Computed values

ScHf4N4 (space group #87) by r²SCAN → total magnetic moment per atom 0.00 μB/atom
Mn3FeCo4 (space group #123), (102) surface by r²SCAN → work function φ 4.10 eV
fergusonite lutetium niobate, Mg_i defect by the study of a defect (r²SCAN, against HSE06's band edges) → ΔEf of the defect at midgap under optimal growth conditions for its formation 0.16 eV, interstitial E_f at EF = Eg/2 (elemental chemical potential) -1.56 eV
PbTb2Te4 (space group #62), (100) surface by r²SCAN+rVV10 → surface energy σ 0.46 J m⁻²